O_i near the a-SiO2/a-InGaZnO4 interface, located 4.7 Å from interface 1 within a-InGaZnO4, at q = +2 bonded to 1 Ga + 1 In + 1 O, at q = -2 bonded to 2 Ga + 2 In
functional: DFT-HSE06
remark: one site in one model
total spin magnetic moment (q = -2): 0.00 Bohr magnetons
minimum bond length at the O atom (O–Ga bond), charge state -2: 1.915 Å
atomic charge of O in the intrinsic atomic orbital basis, charge state -2: -0.77 e

Ti3SiC2 [P63/mmc], Au migration by the vacancy mechanism, on Si's site, paired with a vacancy of Si
functional: optB86b-vdW on r2SCAN geometries
remark: not checked against measurements; activation energies built on it missed their lab check
barrier to migration parallel to the (001) plane: 0.59 eV
highest transition-state energy among the impurity hops, referenced to the ground-state impurity–vacancy complex: 0.22 eV

ionizing electron–SeH(NiPr2) collision in the gas phase that yields the SeH cation, a neutral NiPr2 fragment and 2 free electrons
functional: r2SCAN-D4//ωB97X-D3(BJ)
remark: not checked against measurements
thermodynamic threshold energy at 0 K: 11.53 eV

Cu diffusion along the coincidence interface of Ru(0001) with O-terminated α-quartz SiO2(0001), commensurate 13:4 interface supercell, rotated 13.9°, SiO2 strained -0.9%/-0.9%
functional: RPBE
remark: the same calculation in r2SCAN missed its lab check; an idealized interface
relative energy of substitutional Cu, referenced to the most stable Cu state there: 0.00 eV
relative stability of the Cu_Ru–V_Ru pair (energy above the most stable Cu state there): 0.22 eV
energy difference between the Cu interstitial or interstitialcy and the most stable state of Cu there: 0.51 eV

reaction MoH2Cp2* → MoH2(cyclo[CCHCHCHCH])(Cp)* + H* on Mo(111)
functional: RPBE//rev-vdW-DF2
remark: this method puts whole depositions too far uphill; an adsorbate's ring lies on the surface, and has nearly left its metal
reaction energy E_rxn, non-interacting separate adsorbates: -0.44 eV

polar orthorhombic HfO2 [Pca21, orthorhombic], yttrium-hydrogen pair (Y(Hf)–H(i)), charge -1, spin 1/2, about C1 symmetry, nucleus: O with 1 H at 1.53 Å, 2 Hf at 2.07 to 2.14 Å and 1 Y at 2.19 Å, 1.53 Å from the atom with the most spin
functional: DD-PBE0 on HSE06 geometries
remark: this charge is never the stable one; the electron may be partly the host's own
¹⁷O isotropic hyperfine coupling constant: -124 MHz
¹⁷O anisotropic hfi parameter (A∥ − a)/2: -43.9 MHz
¹⁷O quadrupolar coupling constant C_Q: -3.95 MHz
spin-up minus spin-down electron count in the atom's Voronoi cell: 0.267 electrons

amorphous InGaZnO4 with a surface OH density of 6.9 nm⁻², reaction OH* + aniline → NHPh* + H2O (surface group's replacement), periodic cell with a 1.16 nm² cross section
functional: transition-state theory on RPBE//r2SCAN+rVV10
remark: not checked against measurements; a higher saddle may lie on the way; one patch of a glass that a learned potential made; the barrier may be largely the molecule's release from another site; the products lie above the transition state; this method's largest rise lies between other states
log10(r/s⁻¹) per free site from the gas at 1 Torr and 200 °C: -4.7
log10(r/s⁻¹) per free site from the gas at 1 Torr and 300 °C: -3.9
log10(r/s⁻¹) per free site from the gas at 1 Torr and 400 °C: -3.3

shorted BaTiO3-based FeCAP (P4mm phase, (001) orientation) with Pt(001) electrodes, 17 cation planes, terminated by BaO, fcc Pt lattice-matched to the film, abrupt interfaces, single-domain polarization, all outermost cations at the top interface substituted by Sr, upward polarization (toward the top)
functional: TASK on r2SCAN+rVV10 geometries
remark: the same calculation in HSE06 missed its lab check
Schottky barrier for electrons Φ_Bn (P away from the contact): 0.84 eV
n-type SBH (polarization into the interface): 0.75 eV
hole Schottky barrier height with polarization pointing away from the interface: 1.78 eV
p-type Schottky barrier with polarisation pointing towards the interface: 1.87 eV